First-principles data

Within PBE, the (001) facet of orthorhombic NiGe in Pnma (slab thickness = 11.5 Å) (remark: doubtful: it includes the strain energy of another functional's geometry) is found to have a surface energy of 1.39 J/m2.